First-principles data

When Cu$_5$Ti (F$\bar{4}$3m) (+0.5% uniaxial strain along [110]) is calculated with r2SCAN+D3(BJ), the cell volume per atom is 12.2 Å³/atom.